formula  system  method  remark  log10 of the rate constant of crossing the barrier in s⁻¹ (from the adsorbed state, 300 °C)  log10 of the rate constant of crossing the barrier in s⁻¹ (from the adsorbed state, 400 °C)
Si(111), with one H on each top Si atom  reaction Si-H* + MoO2Cl2 → Si-MoO2Cl* + HCl (ligand exchange on a hydrogen-ended surface), 1.15 nm² surface cell  transition-state theory on HSE06-D3(BJ)//r2SCAN+rVV10 with a ωB97M-V cluster correction  not checked against measurements  -0.9  1.1